According to PBE, ordered Al0.5Ga0.5P0.25As0.5Sb0.25 in Amm2 ((1,1) superlattice) has a mean distance from Al to its 4 nearest neighbours of 2.514 Å.
At the PBEsol level, ordered GaAl0.5In0.5O3 in Cm ((1,1) superlattice) shows a mean distance from Al to its 4 nearest neighbours of 1.799 Å and a mean distance from In to its 4 nearest neighbours of 2.130 Å.